Simulation summary

MACE-MPA-0 (machine-learned potential) run on NaBiO₂ (P4mm, #99) finished: ΔEf = -1.37 eV atom⁻¹
r2SCAN run on Cu₂ScAlO₄ (C2/m, #12) finished: ΔEf = -2.42 eV atom⁻¹
PET-OMat-S (machine-learned potential) run on LaAu2 (P6/mmm) finished: ΔEf = -0.84 eV atom⁻¹
optB88-vdW run on GeBi₃SbS₇ (P3m1, #156) finished: ΔEf = -0.47 eV atom⁻¹